Simulation summary

- low-cristobalite SiO2(101) (single-silanol coverage: 4.9 nm⁻²), band of the torsion of OH bonded to Si (one mode per cell) at the reacting site after the step O-H* + Hf(NEt2)4 → O-Hf(NEt2)3* + HNEt2, 1.6 nm² per periodic cell: rev-vdW-DF2 (remark: not checked against measurements; the product may have lower forms) out-of-plane IR intensity per cell 4.0 km/mol